formula, symmetry, case, experiment, method, remark, result
Sn2HgMgP4, "I-4, tetragonal", "Ge at the P position, 1 out of 16", -, DFT-r2SCAN, -, length of lattice vector a 5.903 angstrom; c 11.67 angstrom; avg. dopant–NN distance (4 neighbors) 2.623 angstrom; relative variation of the volume per atom 0.808 %
Fe3CoPd2Ni6, Pm, "Mn substituting for Fe (next to 9 Ni and 3 Pd), 1 in 6", -, DFT-r2SCAN, -, electronic density of states near the Fermi level (within about 0.4 eV) 0.547 states/eV per atom; spin polarisation near the Fermi level -46.90 %; total spin moment per cell 32.85 μ_B; largest local spin magnetic moment μ_spin 3.775 μ_B
GaIn5As3Sb3, "Cm, monoclinic", -, -, DFT (LDA), -, calculated HOMO-LUMO gap 0.000 eV
FeYb2S4, "I4_1/amd, tetragonal", "Cu at the Fe position, 1 out of 4", -, DFT-PBEsol, "doubtful: the run may have ended in a false, metastable or unconverged electronic or spin state", substitution energy E_sub 0.61 eV
TiSnS3Se, -, sheet, -, DFT-PBEsol, -, calculated largest E_g near the Fermi energy 0.414 eV; calculated HOMO-LUMO gap 0.414 eV
Ga2IrBa(11-20), "R-3m, rhombohedral", 8.6 Å thick, -, vdW-DF3-opt1, -, electronic density of states near the Fermi level (within about 0.2 eV) 0.770 states/eV per atom
AlCoMn2, "F-43m, cubic", "Mg at the Mn position (next to 4 Co and 4 Mn), 1 out of 16", -, r2SCAN+rVV10, "doubtful: the run may have ended in a false, metastable or unconverged electronic or spin state", substitution energy E_sub 0.69 eV
Rh5Nb, "Cmmm, orthorhombic", -, -, PET-OMAD-S (machine-learned potential), -, frequency of the lowest Γ-point optical mode (negative values denote imaginary frequencies) 148.6 cm-1
Al3InP4, "Pm, monoclinic", "neutral In-on-P antisite defect (site 1 of 4), supercell size: 32 atoms, reference: pure elements", -, r2SCAN+D3(BJ), -, E_f 4.07 eV
Sc3Pd2Al3Ga, P-6, -, -, SevenNet-0 (machine-learned potential), -, G_VRH 21.33 GPa; modulus of elasticity (Hill average) 59.61 GPa; elastic tensor component C11 129.2 GPa; elastic tensor component C12 82.62 GPa; elastic tensor component C13 84.74 GPa; elastic tensor component C33 113.2 GPa
CuI2Cl, "P2_1/m, monoclinic", -, -, GW (G0W0@r2SCAN), -, calculated bandgap energy 1.28 eV
Sn2CdMgK4(11-20), "P-6m2, hexagonal", 7.8 Å thick, -, DFT-HSE06, -, conduction band minimum below the vacuum level 2.63 eV
Pd2Ta, "Immm, orthorhombic", "Sn at the Pd position, 1 out of 18", -, DFT-PBEsol, -, electronic density of states near the Fermi level (within about 0.4 eV) 0.530 states/eV per atom
AlCu4CoRu2, "R3m, rhombohedral", "Pd at the Ru position (next to 3 Al, 1 Co, 7 Cu and 3 Ru), 1 out of 8", -, MACE-MPA-0 (machine-learned potential), -, substitution energy E_sub -1.00 eV
CoRuCu16, C2/m, -, -, DFT-PBEsol, -, magnetization M 0.09 μ_B/atom
BaAu4As2, -, "(100) film, about 12 Å thick (on the ordered crystal's own axes), with Cu for the outermost Au", -, DFT-r2SCAN, -, electronic density of states near the Fermi level (within about 0.2 eV) 0.344 states/eV per atom
NiV12Si3, "Pmmm, orthorhombic", -, -, DFT-r2SCAN, -, length of lattice vector a 4.643 angstrom; b 4.676 angstrom; c 9.351 angstrom
SbTe, "P-3m1, trigonal", "Sc at the Sb position (site 1 of 3), 1 out of 18", -, r2SCAN+rVV10, -, calculated HOMO-LUMO gap 0.105 eV
AlCrHfC, "P-6m2, hexagonal", "neutral interstitial Al, 32 atoms/cell", -, DFT-PBEsol, doubtful, total spin moment per cell 9.429 μ_B
TaHfGe(100), "I4/mmm, tetragonal", 7.7 Å thick, -, DFT-HSE06, -, electronic density of states near the Fermi level (within about 0.2 eV) 0.678 states/eV per atom
SnCuAgTe3, "P2_1/m, monoclinic", "neutral Te-on-Ag antisite defect, 24 atoms/cell", -, BEEF-vdW, "doubtful: the cells may differ in a second way, such as a distortion that only some of them made, so their differences needn't come from the stated change", electronic density of states near the Fermi level (within about 0.4 eV) 0.431 states/eV per atom
Al2Ru3Ta(110), "P4/mmm, tetragonal", 6.5 Å thick, -, DFT-HSE06, doubtful: it includes the strain energy of another functional's geometry, γ_surf 2.81 J/m^2
Sb12Se2Te21, "P1, triclinic", pair in the far arrangement, -, r2SCAN+D3(BJ), doubtful: it includes the strain energy of another functional's geometry, energy of the pair relative to the two isolated defects -0.727 eV
W2Mo7Pt3, Pm, "neutral Mo vacancy (site 3 of 4), 24-atom cell, from the pure elements", -, DFT-HSE06, doubtful: it includes the strain energy of another functional's geometry, E_f 2.65 eV
MgCa5, "P-6m2, hexagonal", "Ag at the Mg position, 1 out of 4", -, DFT-r2SCAN, -, electronic density of states near the Fermi level (within about 0.4 eV) 1.069 states/eV per atom
Mo10Ta, "C2/m, monoclinic", -, -, DFT-PBEsol, -, Debye temperature Θ_D from the average sound velocity 449.1 K
Ti2RhS4, C2/m, "(110) surface, 9.7 Å film", -, PET-MAD-S 1.6 (machine-learned potential), -, γ_surf 0.85 J/m^2
Rb3NbSeTe3, R3m, "neutral Rb vacancy, 32-atom cell, from the pure elements", -, DFT-r2SCAN, -, E_f 3.25 eV
Ni3Fe7, "C2/m, monoclinic", -, "Fe0.7Ni0.3 (alloy): saturation moment per atom = 2.272 μB (2 K, mean moment, mainly bcc with minor fcc before annealing)", DFT-PBEsol, -, magnetization M 1.73 μ_B/atom
Pt2Co(10-10), "P-62m, hexagonal", 12.6 Å thick, -, DFT-r2SCAN, -, electronic density of states near the Fermi level (within about 0.2 eV) 0.764 states/eV per atom; spin polarisation near the Fermi level -60.56 %; largest local spin magnetic moment μ_spin 2.317 μ_B
V2Ba4Se5S3, "P1, triclinic", -, -, DFT-r2SCAN, -, enthalpy of formation -1.81 eV atom⁻¹
NbYN2O(010), "Pmc2_1, orthorhombic", 12.3 Å thick, -, DFT-r2SCAN, -, γ_surf 0.95 J/m^2